Calculated properties

Crystal	System	Method	Remark	Transition level (1+/1-) below Ec [eV]	+1/-1 defect level depth below the conduction band edge (positive = below EC), after any hop to a lower-energy site in each charge state [eV]
H interstitial in amorphous InGaZnO4 (cooling rate 270 K/ps)	site average	HSE06	a learned potential made the glass; not checked against measurements; the RPA puts such levels lower in energy; some of its traps are shallow in r2SCAN, and may ionise in a larger cell	-0.53	-0.51